DFT results

Calculations on an O vacancy near the interface of monoclinic HfO2(001) on amorphous SiO2 (defect depth 0.2 Å from interface 1, host m-HfO2) with HISS (remark: one site in one model; the defect moves or rebonds away from this site; the same calculation in HSE06 missed its lab check) yield a (+2/0) charge transition level above the VBM of monoclinic HfO2 of 5.19 eV.